Simulation summary

Q: What does GGA-PBEsol give for RuCu2Al4 (I4/mmm, tetragonal)?
A: The density of electronic states g(E) within roughly 0.2 eV on either side of the Fermi level is 0.482 states/eV per atom, the arithmetic mean of the Voigt and Reuss shear moduli is 67.52 GPa, the Young's modulus E in the Hill approximation is 174.4 GPa, the elastic modulus C11 is 210.5 GPa, the elastic modulus C12 is 100.4 GPa and the elastic modulus C13 is 117.2 GPa.

Task: estimate the HSE result for Zr3Cu2 (I4/mmm) (at 4 GPa).
Answer: density of electronic states g(E) within roughly 0.2 eV on either side of the Fermi level 0.596 states/eV per atom

Q: What does HSE give for BaPtIn3 (I4mm, tetragonal)?
A: The density of electronic states g(E) within roughly 0.2 eV on either side of the Fermi level is 0.415 states/eV per atom.

Task: estimate the N12 result for In3AlN3As (Cm, monoclinic).
Answer: density of electronic states g(E) within roughly 0.2 eV on either side of the Fermi level 0.123 states/eV per atom

Q: What does DFT-LDA give for TaSi2 (Cmcm) (on the lattice of ZrSi2)?
A: The density of electronic states g(E) within roughly 0.2 eV on either side of the Fermi level is 0.454 states/eV per atom.

Q: What does GGA-PBEsol give for TaPtRhZn (I-4m2, tetragonal)?
A: The density of electronic states g(E) within roughly 0.2 eV on either side of the Fermi level is 0.340 states/eV per atom, the average Fermi velocity is 3.162 10⁵ m/s, the arithmetic mean of the Voigt and Reuss shear moduli is 84.83 GPa, the Young's modulus E in the Hill approximation is 228.2 GPa, the elastic modulus C11 is 293.2 GPa and the elastic modulus C12 is 229.7 GPa.

Task: estimate the WC result for W5Al (P4/mmm) (on the lattice of Cr5Al).
Answer: density of electronic states g(E) within roughly 0.2 eV on either side of the Fermi level 0.717 states/eV per atom

Q: What does r²SCAN give for RhPtGe (F-43m)?
A: The density of electronic states g(E) within roughly 0.2 eV on either side of the Fermi level is 0.349 states/eV per atom and the average Fermi velocity is 8.408 10⁵ m/s.

Q: What does DFT-LDA give for Ta3Mo (Immm, orthorhombic) (on the lattice of Zr3Mo)?
A: The density of electronic states g(E) within roughly 0.2 eV on either side of the Fermi level is 1.106 states/eV per atom and the average Fermi velocity is 3.791 10⁵ m/s.

Task: estimate the r2SCAN-L result for VRuIrPt (Pmmm, orthorhombic) (on the lattice of VFeIrPt).
Answer: density of electronic states g(E) within roughly 0.2 eV on either side of the Fermi level 0.611 states/eV per atom and average Fermi velocity 4.492 10⁵ m/s

Q: What does SOGGA11 give for IrAgCuAl (F-43m, cubic)?
A: The density of electronic states g(E) within roughly 0.2 eV on either side of the Fermi level is 0.363 states/eV per atom, the average Fermi velocity is 7.384 10⁵ m/s, the arithmetic mean of the Voigt and Reuss shear moduli is 29.51 GPa, the Young's modulus E in the Hill approximation is 83.59 GPa, the elastic modulus C11 is 170.0 GPa and the elastic modulus C12 is 164.1 GPa.

Q: What does GGA-PBEsol give for Au2Ag3 (R-3m, rhombohedral)?
A: The density of electronic states g(E) within roughly 0.2 eV on either side of the Fermi level is 0.266 states/eV per atom.